At the LDA level, antimony incorporated on the tellurium sublattice in Cd2Hg2Se3Te (R3m) (1/4 substitution) (remark: doubtful: the moment doesn't fit the electron count, so bands are partly filled on this k-mesh) shows a net spin magnetisation per cell of 0.595 μ_B and a highest spin magnetic moment among all atomic sites of 0.222 μ_B.

According to r²SCAN, CaTeO4 (Pbcn) has a unit-cell parameter a of 5.234 angstrom, a lattice parameter b of 12.69 angstrom and a unit-cell parameter c of 5.004 angstrom.

At the PBEsol+DMFT level, the (100) surface of Fe2Zr2CSi2 (C2/m) (slab thickness = 4.0 Å) shows a maximum PM-phase persistent d-shell moment of 1.044 μ_B, a max. d-shell μ_inst of 1.999 μ_B and a quasiparticle mass enhancement 1/Z of 1.928.

At the SG4 level, gallium incorporated on the aluminum sublattice in IrCuAl2 (Fm-3m) (1/16 substitution) shows a substitution energy E_sub of 0.67 eV.